We ran PET-OMat-S (machine-learned potential) on TiSi [Cmmm] (+1.5% biaxial strain in the (001) plane) and found that its lowest optical phonon frequency at Γ (imaginary shown as negative) is 146.1 cm-1.
We ran PET-MAD-S 1.6 (machine-learned potential) on Au₂CuAl [I-4m2, No. 119] and found that its lowest optical phonon frequency at Γ (imaginary shown as negative) is 78.85 cm-1.
When Sc₂InN₃ [P-3m1, No. 164] is calculated with DFT (LDA), the lowest optical phonon frequency at Γ (imaginary shown as negative) is 122.5 cm-1.
When LiMg₂Pt [Fm-3m, No. 225] ((001) biaxial strain, ε_∥ = +1%, ε_⊥ = 0) is calculated with DFT-PBEsol, the lowest optical phonon frequency at Γ (imaginary shown as negative) is 154.2 cm-1.
When Sn₂C₃Si₃ [P3m1, No. 156] is calculated with PET-OMAD-S (machine-learned potential), the lowest optical phonon frequency at Γ (imaginary shown as negative) is -266.5 cm-1.
We ran MACE-MPA-0 (machine-learned potential) on Sr₂Hg₄TlIn [R-3m, No. 166] and found that its lowest optical phonon frequency at Γ (imaginary shown as negative) is 29.29 cm-1.
We ran DFT (LDA) on InP (indium(III) phosphide) (-1% (001) biaxial strain) and found that its lowest optical phonon frequency at Γ (imaginary shown as negative) is 309.6 cm-1.
When Cu₂GaScO₄ [P-3m1, No. 164] (at the lattice parameters of Cu₂GaAlO₄) is calculated with DFT-PBEsol, the lowest optical phonon frequency at Γ (imaginary shown as negative) is 21.30 cm-1 and the mean high-frequency relative permittivity is 6.544.
When Ga₄P₂AsSb [P-42m, No. 111] is calculated with PBE+D3(BJ), the lowest optical phonon frequency at Γ (imaginary shown as negative) is 63.99 cm-1.
When Mg₃SeTe₂ [P3m1, No. 156] is calculated with DFT (LDA), the lowest optical phonon frequency at Γ (imaginary shown as negative) is 32.12 cm-1 and the mean high-frequency relative permittivity is 5.421.
We ran DFT-PBEsol on B2 TiRu [Pm-3m, No. 221] (-1.6% (110) biaxial strain) and found that its lowest optical phonon frequency at Γ (imaginary shown as negative) is 229.4 cm-1.
When a 2D sheet of MoSSe (uniaxial Δa/a_0 = +1.2%, with a the shortest lattice vector) is calculated with DFT-PBE, the lowest optical phonon frequency at Γ (imaginary shown as negative) is 198.6 cm-1.
When Zr₅CuPb₃ [P6₃/mcm, No. 193] (2 GPa) is calculated with DFT-PBE, the lowest optical phonon frequency at Γ (imaginary shown as negative) is 42.45 cm-1.
We ran PET-OMat-S (machine-learned potential) on PtS₂ (platinum(IV) sulfide) [Fd-3m, No. 227] (at the lattice parameters of SnS₂) and found that its lowest optical phonon frequency at Γ (imaginary shown as negative) is 98.83 cm-1.
We ran SevenNet-l3i5 (machine-learned potential) on Na₆Te₂O₈FCl [Fm-3m, No. 225] and found that its lowest optical phonon frequency at Γ (imaginary shown as negative) is 54.36 cm-1.
We ran DFT-PBEsol on Cs₂PbO₃ [Cmc2₁, No. 36] (4 GPa) and found that its lowest optical phonon frequency at Γ (imaginary shown as negative) is 44.78 cm-1, its mean high-frequency relative permittivity is 4.212 and its direction-averaged n(0) is 2.052.
When CuNiSn [I4/mmm] is calculated with PET-OMat-S (machine-learned potential), the lowest optical phonon frequency at Γ (imaginary shown as negative) is 94.29 cm-1.
We ran DFT-PBEsol on a 2D sheet of Sb₄S₃SeTe₂ (uniaxial Δa/a_0 = +1%, with a the shortest lattice vector) and found that its lowest optical phonon frequency at Γ (imaginary shown as negative) is 31.14 cm-1.
When ZrTiS₂Se₂ [P3m1, No. 156] is calculated with PBE+D3(BJ), the lowest optical phonon frequency at Γ (imaginary shown as negative) is 35.52 cm-1.
We ran DFT-PBEsol on MgPb₂S₂Se [P3m1, No. 156] and found that its lowest optical phonon frequency at Γ (imaginary shown as negative) is -27.05 cm-1, its mean high-frequency relative permittivity is 7.281 and its direction-averaged n(0) is 2.698.
We ran PET-MAD-S 1.6 (machine-learned potential) on Ga₂Sb₃P₃As₂ [Imm2, No. 44] and found that its lowest optical phonon frequency at Γ (imaginary shown as negative) is 46.14 cm-1.
We ran PET-MAD-S 1.6 (machine-learned potential) on C15 yttrium dialuminide and found that its lowest optical phonon frequency at Γ (imaginary shown as negative) is 144.8 cm-1.
When Pt2AgZn [Pmmm] (+1% biaxial strain in the (100) plane) is calculated with DFT-PBEsol, the lowest optical phonon frequency at Γ (imaginary shown as negative) is 72.63 cm-1.
When PbB₂VO₆ [R-3, No. 148] is calculated with MACE-MPA-0 (machine-learned potential), the lowest optical phonon frequency at Γ (imaginary shown as negative) is 74.48 cm-1.
When GeSiC₂ [P-4m2, No. 115] (-1.5% (001) biaxial strain) is calculated with DFT-PBE, the lowest optical phonon frequency at Γ (imaginary shown as negative) is 281.4 cm-1 and the mean high-frequency relative permittivity is 7.471.
When AgGaCl₄ (silver tetrachlorogallate) [C2/m, No. 12] is calculated with MACE-MPA-0+D3(BJ) (machine-learned potential), the lowest optical phonon frequency at Γ (imaginary shown as negative) is 27.55 cm-1.
When ZnSiN₂ (zinc silicon nitride) [R3m, No. 160] is calculated with DFT-PBE, the lowest optical phonon frequency at Γ (imaginary shown as negative) is 165.3 cm-1.
When AlBNAs [R3m] is calculated with DFT-PBEsol, the lowest optical phonon frequency at Γ (imaginary shown as negative) is 151.8 cm-1.
When delta-TiCu (+2.4% [100] uniaxial strain) is calculated with DFT (r2SCAN), the lowest optical phonon frequency at Γ (imaginary shown as negative) is 203.1 cm-1.
When Mg₂TiO₄ (magnesium orthotitanate) [P-3m1, No. 164] is calculated with MACE-MPA-0 (machine-learned potential), the lowest optical phonon frequency at Γ (imaginary shown as negative) is 74.64 cm-1.
When TaW₂Nb [Pmmm, No. 47] is calculated with PET-MAD-S 1.6 (machine-learned potential), the lowest optical phonon frequency at Γ (imaginary shown as negative) is 126.6 cm-1.
We ran DFT (LDA) on AlGa [P4/mmm] (at 6 GPa) and found that its lowest optical phonon frequency at Γ (imaginary shown as negative) is 138.5 cm-1.